Simulation summary

r2SCAN + T-matrix and Boltzmann transport run on wurtzite aluminum nitride (P6_3mc), Li_Al, charge q = 0, 2S = 2, n_def = 1×10²⁰ cm⁻³ (remark: this method missed its lab check; leaves out scattering by the defect's spin or reorientation; the change in the bonds probably reaches beyond the atoms calculated; rough, as its electronic state depends on the k-points) finished: ⟨τph-def⁻¹⟩ at 2 THz (mass difference only) = 0.059 ns⁻¹, ⟨τph-def⁻¹⟩ at 3 THz (mass difference only) = 0.28 ns⁻¹, ⟨τph-def⁻¹⟩ at 4 THz (mass difference only) = 0.86 ns⁻¹, ⟨τph-def⁻¹⟩ at 6 THz (mass difference only) = 4.1 ns⁻¹, ⟨τph-def⁻¹⟩ at 8 THz (mass difference only) = 21 ns⁻¹, ⟨τph-def⁻¹⟩ at 12 THz (mass difference only) = 81 ns⁻¹
HSE06 (partly with r2SCAN force constants) + T-matrix and Boltzmann transport run on AlSb (F-43m), In on Al's site, neutral, 1e20 defects/cm³ (remark: the same calculation in r2SCAN missed its lab check) finished: ⟨τph-def⁻¹⟩ at 0.5 THz (mass difference only) = 0.035 ns⁻¹, ⟨τph-def⁻¹⟩ at 1 THz (mass difference only) = 0.91 ns⁻¹, ⟨τph-def⁻¹⟩ at 1.5 THz (mass difference only) = 18 ns⁻¹, ⟨τph-def⁻¹⟩ at 2 THz (mass difference only) = 35 ns⁻¹, ⟨τph-def⁻¹⟩ at 3 THz (mass difference only) = 17 ns⁻¹
r2SCAN + T-matrix and Boltzmann transport run on periclase (magnesium oxide), Nb_Mg, charge state +3, free-carrier scattering neglected, defect concentration 1 × 10²⁰ cm⁻³ (remark: this method missed its lab check on dopants that give free carriers) finished: ⟨τph-def⁻¹⟩ at 2 THz (mass difference only) = 1.0 ns⁻¹, ⟨τph-def⁻¹⟩ at 3 THz (mass difference only) = 9.5 ns⁻¹, ⟨τph-def⁻¹⟩ at 4 THz (mass difference only) = 100 ns⁻¹, ⟨τph-def⁻¹⟩ at 6 THz (mass difference only) = 100 ns⁻¹, ⟨τph-def⁻¹⟩ at 8 THz (mass difference only) = 31 ns⁻¹, ⟨τph-def⁻¹⟩ at 12 THz (mass difference only) = 20 ns⁻¹
HSE06 (partly with r2SCAN force constants) + T-matrix and Boltzmann transport run on beta-silicon carbide, Rh_Si, charge state +1, free-carrier scattering neglected, defect concentration 1 × 10²⁰ cm⁻³ (remark: the same calculation in r2SCAN missed its lab check on dopants that give free carriers; from a small supercell, whose images affect the defect strongly) finished: ⟨τph-def⁻¹⟩ at 2 THz (mass difference only) = 0.58 ns⁻¹, ⟨τph-def⁻¹⟩ at 3 THz (mass difference only) = 4.3 ns⁻¹, ⟨τph-def⁻¹⟩ at 4 THz (mass difference only) = 26 ns⁻¹, ⟨τph-def⁻¹⟩ at 6 THz (mass difference only) = 350 ns⁻¹, ⟨τph-def⁻¹⟩ at 8 THz (mass difference only) = 91 ns⁻¹, ⟨τph-def⁻¹⟩ at 12 THz (mass difference only) = 57 ns⁻¹
PBEsol (partly with r2SCAN force constants) + T-matrix and Boltzmann transport run on zinc-blende Ge0.5Si0.5 (F-43m), Zn_Si, ordered structure, -2 charge state, defect concentration 1×10²⁰ cm⁻³, electron-phonon scattering neglected (remark: the same calculation in r2SCAN missed its lab check on dopants that give free carriers; the real, disordered material conducts heat much less well) finished: ⟨τph-def⁻¹⟩ at 0.5 THz (mass difference only) = 0.0032 ns⁻¹, ⟨τph-def⁻¹⟩ at 1 THz (mass difference only) = 0.060 ns⁻¹, ⟨τph-def⁻¹⟩ at 1.5 THz (mass difference only) = 0.42 ns⁻¹, ⟨τph-def⁻¹⟩ at 2 THz (mass difference only) = 3.1 ns⁻¹, ⟨τph-def⁻¹⟩ at 3 THz (mass difference only) = 13 ns⁻¹, ⟨τph-def⁻¹⟩ at 4 THz (mass difference only) = 8.1 ns⁻¹
HSE06 (partly with r2SCAN force constants) + T-matrix and Boltzmann transport run on cubic diamond (carbon), Sb_C, neutral charge state, 1 unpaired electron, defect concentration 1 × 10²⁰ cm⁻³ (remark: the same calculation in r2SCAN missed its lab check; leaves out scattering by the defect's spin or reorientation; rough, as its electronic state depends on the k-points; the force constants are rough) finished: ⟨τph-def⁻¹⟩ at 4 THz (mass difference only) = 6.2 ns⁻¹, ⟨τph-def⁻¹⟩ at 6 THz (mass difference only) = 110 ns⁻¹, ⟨τph-def⁻¹⟩ at 8 THz (mass difference only) = 950 ns⁻¹, ⟨τph-def⁻¹⟩ at 12 THz (mass difference only) = 110 ns⁻¹, ⟨τph-def⁻¹⟩ at 16 THz (mass difference only) = 61 ns⁻¹, ⟨τph-def⁻¹⟩ at 24 THz (mass difference only) = 75 ns⁻¹
HSE06 (partly with r2SCAN force constants) + T-matrix and Boltzmann transport run on monoclinic gallium oxide, Zn_Ga, tetrahedrally coordinated Ga site, charge state -1, free-carrier scattering neglected, defect concentration 1 × 10²⁰ cm⁻³ (remark: the same calculation in r2SCAN missed its lab check on dopants that give free carriers) finished: ⟨τph-def⁻¹⟩ at 1.5 THz (mass difference only) = 0.0016 ns⁻¹, ⟨τph-def⁻¹⟩ at 2 THz (mass difference only) = 0.0065 ns⁻¹, ⟨τph-def⁻¹⟩ at 3 THz (mass difference only) = 0.037 ns⁻¹, ⟨τph-def⁻¹⟩ at 4 THz (mass difference only) = 0.24 ns⁻¹, ⟨τph-def⁻¹⟩ at 6 THz (mass difference only) = 0.50 ns⁻¹
r2SCAN + T-matrix and Boltzmann transport run on beta-silicon nitride, O_N, N position 2c on the triad axis, defect charge -1, n_defect = 1 × 10²⁰ cm⁻³, carrier–phonon scattering omitted (remark: this method missed its lab check on dopants that give free carriers; this method makes the pure crystal's conductivity far too high) finished: ⟨τph-def⁻¹⟩ at 2 THz (mass difference only) = 0.00064 ns⁻¹, ⟨τph-def⁻¹⟩ at 3 THz (mass difference only) = 0.0044 ns⁻¹, ⟨τph-def⁻¹⟩ at 4 THz (mass difference only) = 0.0091 ns⁻¹, ⟨τph-def⁻¹⟩ at 6 THz (mass difference only) = 0.072 ns⁻¹, ⟨τph-def⁻¹⟩ at 8 THz (mass difference only) = 0.42 ns⁻¹, ⟨τph-def⁻¹⟩ at 12 THz (mass difference only) = 4.3 ns⁻¹
r2SCAN + T-matrix and Boltzmann transport run on zinc-blende BP (F-43m), O on P's site, charge +1, no free-carrier scattering, 1e20 defects/cm³ (remark: this method missed its lab check on dopants that give free carriers) finished: ⟨τph-def⁻¹⟩ at 1.5 THz (mass difference only) = 0.0079 ns⁻¹, ⟨τph-def⁻¹⟩ at 2 THz (mass difference only) = 0.025 ns⁻¹, ⟨τph-def⁻¹⟩ at 3 THz (mass difference only) = 0.13 ns⁻¹, ⟨τph-def⁻¹⟩ at 4 THz (mass difference only) = 0.42 ns⁻¹, ⟨τph-def⁻¹⟩ at 6 THz (mass difference only) = 2.5 ns⁻¹, ⟨τph-def⁻¹⟩ at 8 THz (mass difference only) = 12 ns⁻¹
r2SCAN + T-matrix and Boltzmann transport run on bixbyite indium oxide, Ta_In, In site with C2 symmetry, charge state +2, free-carrier scattering neglected, defect concentration 1 × 10²⁰ cm⁻³ (remark: this method missed its lab check on dopants that give free carriers) finished: ⟨τph-def⁻¹⟩ at 0.5 THz (mass difference only) = 0.0053 ns⁻¹, ⟨τph-def⁻¹⟩ at 1 THz (mass difference only) = 0.093 ns⁻¹, ⟨τph-def⁻¹⟩ at 1.5 THz (mass difference only) = 0.57 ns⁻¹, ⟨τph-def⁻¹⟩ at 2 THz (mass difference only) = 2.6 ns⁻¹, ⟨τph-def⁻¹⟩ at 3 THz (mass difference only) = 19 ns⁻¹, ⟨τph-def⁻¹⟩ at 4 THz (mass difference only) = 23 ns⁻¹
r2SCAN + T-matrix and Boltzmann transport run on silicon-I, Pt_Si, 1 × 10²⁰ neutral defects per cubic centimeter (remark: this method missed its lab check; rough, as its electronic state depends on the k-points; rough, as an atom is too loosely held to be harmonic) finished: ⟨τph-def⁻¹⟩ at 1 THz (mass difference only) = 1.3 ns⁻¹, ⟨τph-def⁻¹⟩ at 1.5 THz (mass difference only) = 12 ns⁻¹, ⟨τph-def⁻¹⟩ at 2 THz (mass difference only) = 140 ns⁻¹, ⟨τph-def⁻¹⟩ at 3 THz (mass difference only) = 160 ns⁻¹, ⟨τph-def⁻¹⟩ at 4 THz (mass difference only) = 77 ns⁻¹, ⟨τph-def⁻¹⟩ at 6 THz (mass difference only) = 74 ns⁻¹
HSE06 (partly with r2SCAN force constants) + T-matrix and Boltzmann transport run on B3 aluminum phosphide, Na_Al, charge state -2, free-carrier scattering neglected, defect concentration 1 × 10²⁰ cm⁻³ (remark: the same calculation in r2SCAN missed its lab check on dopants that give free carriers) finished: ⟨τph-def⁻¹⟩ at 1 THz (mass difference only) = 0.00074 ns⁻¹, ⟨τph-def⁻¹⟩ at 1.5 THz (mass difference only) = 0.0041 ns⁻¹, ⟨τph-def⁻¹⟩ at 2 THz (mass difference only) = 0.015 ns⁻¹, ⟨τph-def⁻¹⟩ at 3 THz (mass difference only) = 0.13 ns⁻¹, ⟨τph-def⁻¹⟩ at 4 THz (mass difference only) = 0.73 ns⁻¹, ⟨τph-def⁻¹⟩ at 6 THz (mass difference only) = 1.7 ns⁻¹
PBEsol (partly with r2SCAN force constants) + T-matrix and Boltzmann transport run on rhombohedral indium gallium zinc oxide (R3m), N_O, ordered configuration, Ga3Zn1-coordinated O site, defect charge -1, 1×10²⁰ defects per cm³, scattering by free carriers not included (remark: the same calculation in r2SCAN missed its lab check on dopants that give free carriers; the real, disordered material conducts heat much less well) finished: ⟨τph-def⁻¹⟩ at 0.5 THz (mass difference only) = 5e-06 ns⁻¹, ⟨τph-def⁻¹⟩ at 1 THz (mass difference only) = 7.6e-05 ns⁻¹, ⟨τph-def⁻¹⟩ at 1.5 THz (mass difference only) = 0.00038 ns⁻¹, ⟨τph-def⁻¹⟩ at 2 THz (mass difference only) = 0.0010 ns⁻¹, ⟨τph-def⁻¹⟩ at 3 THz (mass difference only) = 0.0035 ns⁻¹, ⟨τph-def⁻¹⟩ at 4 THz (mass difference only) = 0.014 ns⁻¹
PBEsol (partly with r2SCAN force constants) + T-matrix and Boltzmann transport run on cubic aluminum arsenide, C_As, charge state -1, free-carrier scattering neglected, defect concentration 1 × 10²⁰ cm⁻³ (remark: the same calculation in r2SCAN missed its lab check on dopants that give free carriers) finished: ⟨τph-def⁻¹⟩ at 0.5 THz (mass difference only) = 0.013 ns⁻¹, ⟨τph-def⁻¹⟩ at 1 THz (mass difference only) = 0.22 ns⁻¹, ⟨τph-def⁻¹⟩ at 1.5 THz (mass difference only) = 1.2 ns⁻¹, ⟨τph-def⁻¹⟩ at 2 THz (mass difference only) = 4.6 ns⁻¹, ⟨τph-def⁻¹⟩ at 3 THz (mass difference only) = 37 ns⁻¹, ⟨τph-def⁻¹⟩ at 4 THz (mass difference only) = 84 ns⁻¹
r2SCAN + T-matrix and Boltzmann transport run on diamond-cubic germanium, Pt_Ge, 1 × 10²⁰ neutral defects per cubic centimeter (remark: this method missed its lab check; rough, as its electronic state depends on the k-points) finished: ⟨τph-def⁻¹⟩ at 0.5 THz (mass difference only) = 0.033 ns⁻¹, ⟨τph-def⁻¹⟩ at 1 THz (mass difference only) = 0.78 ns⁻¹, ⟨τph-def⁻¹⟩ at 1.5 THz (mass difference only) = 11 ns⁻¹, ⟨τph-def⁻¹⟩ at 2 THz (mass difference only) = 65 ns⁻¹, ⟨τph-def⁻¹⟩ at 3 THz (mass difference only) = 23 ns⁻¹, ⟨τph-def⁻¹⟩ at 4 THz (mass difference only) = 9.6 ns⁻¹
HSE06 (partly with r2SCAN force constants) + T-matrix and Boltzmann transport run on wurtzite ZnO (P63mc), Bi on Zn's site, charge +1, no free-carrier scattering, 1e20 defects/cm³ (remark: the same calculation in r2SCAN missed its lab check on dopants that give free carriers; the longest shear waves are probably too slow) finished: ⟨τph-def⁻¹⟩ at 0.5 THz (mass difference only) = 0.057 ns⁻¹, ⟨τph-def⁻¹⟩ at 1 THz (mass difference only) = 1.1 ns⁻¹
r2SCAN + T-matrix and Boltzmann transport run on zinc-blende gallium antimonide, H_Sb, charge state -2, off-site H (interstitial–vacancy-like), free-carrier scattering neglected, defect concentration 1×10²⁰ cm⁻³ (remark: this method missed its lab check on dopants that give free carriers; rough, as an atom is too loosely held to be harmonic) finished: ⟨τph-def⁻¹⟩ at 0.5 THz (mass difference only) = 0.052 ns⁻¹, ⟨τph-def⁻¹⟩ at 1 THz (mass difference only) = 0.86 ns⁻¹, ⟨τph-def⁻¹⟩ at 1.5 THz (mass difference only) = 7.2 ns⁻¹, ⟨τph-def⁻¹⟩ at 2 THz (mass difference only) = 32 ns⁻¹, ⟨τph-def⁻¹⟩ at 3 THz (mass difference only) = 31 ns⁻¹
HSE06 (partly with r2SCAN force constants) + T-matrix and Boltzmann transport run on ZB gallium arsenide, Sn_Ga, charge state +1, free-carrier scattering neglected, defect concentration 1 × 10²⁰ cm⁻³ (remark: the same calculation in r2SCAN missed its lab check on dopants that give free carriers) finished: ⟨τph-def⁻¹⟩ at 0.5 THz (mass difference only) = 0.0054 ns⁻¹, ⟨τph-def⁻¹⟩ at 1 THz (mass difference only) = 0.12 ns⁻¹, ⟨τph-def⁻¹⟩ at 1.5 THz (mass difference only) = 1.2 ns⁻¹, ⟨τph-def⁻¹⟩ at 2 THz (mass difference only) = 13 ns⁻¹, ⟨τph-def⁻¹⟩ at 3 THz (mass difference only) = 10 ns⁻¹, ⟨τph-def⁻¹⟩ at 4 THz (mass difference only) = 2.1 ns⁻¹
HSE06 (partly with r2SCAN force constants) + T-matrix and Boltzmann transport run on cubic indium arsenide (F-43m), Li_In, charge state -2, free-carrier scattering neglected, defect concentration 1 × 10²⁰ cm⁻³ (remark: the same calculation in r2SCAN missed its lab check on dopants that give free carriers; the change in the bonds probably reaches beyond the atoms calculated) finished: ⟨τph-def⁻¹⟩ at 0.5 THz (mass difference only) = 0.046 ns⁻¹, ⟨τph-def⁻¹⟩ at 1 THz (mass difference only) = 0.87 ns⁻¹, ⟨τph-def⁻¹⟩ at 1.5 THz (mass difference only) = 7.2 ns⁻¹, ⟨τph-def⁻¹⟩ at 2 THz (mass difference only) = 44 ns⁻¹
PBEsol (partly with r2SCAN force constants) + T-matrix and Boltzmann transport run on rutile tin dioxide (P4_2/mnm), F_O, charge state +1, free-carrier scattering neglected, defect concentration 1 × 10²⁰ cm⁻³ (remark: the same calculation in r2SCAN missed its lab check on dopants that give free carriers) finished: ⟨τph-def⁻¹⟩ at 1.5 THz (mass difference only) = 0.00053 ns⁻¹, ⟨τph-def⁻¹⟩ at 2 THz (mass difference only) = 0.0016 ns⁻¹, ⟨τph-def⁻¹⟩ at 3 THz (mass difference only) = 0.013 ns⁻¹, ⟨τph-def⁻¹⟩ at 4 THz (mass difference only) = 0.090 ns⁻¹, ⟨τph-def⁻¹⟩ at 6 THz (mass difference only) = 3.7 ns⁻¹, ⟨τph-def⁻¹⟩ at 8 THz (mass difference only) = 1.6 ns⁻¹
r2SCAN + T-matrix and Boltzmann transport run on monoclinic hafnium oxide, As_O, 1×10²⁰ cm⁻³ defects of net charge -1, arsenic shifted from the triply coordinated oxygen position on relaxation, scattering by free electrons and holes omitted (remark: this method missed its lab check on dopants that give free carriers; the host's anharmonic force constants fit less well than usual) finished: ⟨τph-def⁻¹⟩ at 1.5 THz (mass difference only) = 0.18 ns⁻¹, ⟨τph-def⁻¹⟩ at 2 THz (mass difference only) = 0.73 ns⁻¹, ⟨τph-def⁻¹⟩ at 3 THz (mass difference only) = 19 ns⁻¹, ⟨τph-def⁻¹⟩ at 4 THz (mass difference only) = 14 ns⁻¹, ⟨τph-def⁻¹⟩ at 6 THz (mass difference only) = 27 ns⁻¹, ⟨τph-def⁻¹⟩ at 8 THz (mass difference only) = 42 ns⁻¹
PBEsol (partly with r2SCAN force constants) + T-matrix and Boltzmann transport run on sapphire (alumina), Si_Al, charge state -1, free-carrier scattering neglected, defect concentration 1 × 10²⁰ cm⁻³ (remark: the same calculation in r2SCAN missed its lab check on dopants that give free carriers; rough, as a distortion around the defect is nearly unstable) finished: ⟨τph-def⁻¹⟩ at 2 THz (mass difference only) = 0.00014 ns⁻¹, ⟨τph-def⁻¹⟩ at 3 THz (mass difference only) = 0.00075 ns⁻¹, ⟨τph-def⁻¹⟩ at 4 THz (mass difference only) = 0.0027 ns⁻¹, ⟨τph-def⁻¹⟩ at 6 THz (mass difference only) = 0.024 ns⁻¹, ⟨τph-def⁻¹⟩ at 8 THz (mass difference only) = 0.14 ns⁻¹, ⟨τph-def⁻¹⟩ at 12 THz (mass difference only) = 0.22 ns⁻¹
PBEsol (partly with r2SCAN force constants) + T-matrix and Boltzmann transport run on zinc-blende boron arsenide, N_As, charge state -1, 1 unpaired electron, off-center N, free-carrier scattering neglected, defect concentration 1×10²⁰ cm⁻³ (remark: the same calculation in r2SCAN missed its lab check on dopants that give free carriers; leaves out scattering by the defect's spin or reorientation; from a small supercell, whose images affect the defect strongly) finished: ⟨τph-def⁻¹⟩ at 1.5 THz (mass difference only) = 0.15 ns⁻¹, ⟨τph-def⁻¹⟩ at 2 THz (mass difference only) = 0.47 ns⁻¹, ⟨τph-def⁻¹⟩ at 3 THz (mass difference only) = 2.3 ns⁻¹, ⟨τph-def⁻¹⟩ at 4 THz (mass difference only) = 8.6 ns⁻¹, ⟨τph-def⁻¹⟩ at 6 THz (mass difference only) = 48 ns⁻¹, ⟨τph-def⁻¹⟩ at 8 THz (mass difference only) = 52 ns⁻¹
HSE06 (partly with r2SCAN force constants) + T-matrix and Boltzmann transport run on hexagonal gallium nitride, Si_Ga, charge state +1, free-carrier scattering neglected, defect concentration 1 × 10²⁰ cm⁻³ (remark: the same calculation in r2SCAN missed its lab check on dopants that give free carriers) finished: ⟨τph-def⁻¹⟩ at 1 THz (mass difference only) = 0.015 ns⁻¹, ⟨τph-def⁻¹⟩ at 1.5 THz (mass difference only) = 0.075 ns⁻¹, ⟨τph-def⁻¹⟩ at 2 THz (mass difference only) = 0.23 ns⁻¹, ⟨τph-def⁻¹⟩ at 3 THz (mass difference only) = 1.2 ns⁻¹, ⟨τph-def⁻¹⟩ at 4 THz (mass difference only) = 4.1 ns⁻¹, ⟨τph-def⁻¹⟩ at 6 THz (mass difference only) = 32 ns⁻¹